DFT results

Compound & Space group & Theory & Calculated band gap [eV] & measured \\
\hline
chalcopyrite LiInTe2 & No. 122 & DFT-HSE06 & 2.29 & band gap 1.46 eV (chalcopyrite) \\